First-principles data

Formula, Space group, Functional, Result
Fe8Ga2AlZn, No. 2, r2SCAN+rVV10, density of states N(E) averaged over approximately E_F ± 0.4 eV 0.321 states/eV per atom; spin polarisation near the Fermi level -4.49 %; largest atomic spin magnetic moment 2.594 μ_B; energy relative to the composition-weighted average of Fe4GaAl and Fe4GaZn in their C2/m forms -7.202 meV/atom
MgCuP, No. 189, PET-OMAD-S (machine-learned potential), minimum optical phonon frequency ω_min at the Γ point (imaginary modes negative) 83.73 cm-1